With r2SCAN+rVV10, we obtain for D022 NbAl3 an incompressibility of 138 GPa.

With DFT-r2SCAN, we obtain for DyRu2Ge2 (I4/mmm) an incompressibility of 150 GPa.

With r2SCAN+rVV10, we obtain for MoCu2Zn6Sn7As16 (P-4) (remark: the magnetic order is undecided) a magnetization M of 0.04 Bohr magnetons per atom.

Calculations on Fe2Co3NiAl2 (Pn-3m) with DFT-r2SCAN yield a largest atomic magnetic moment of 3.08 μ_B, a μ_0M_s of 1.37 T, a Fermi-level spin polarization magnitude of 11 % and a magnetic energy difference ΔE = E_other − EFM (lowest-energy other order) of 139.4 meV per magnetic atom.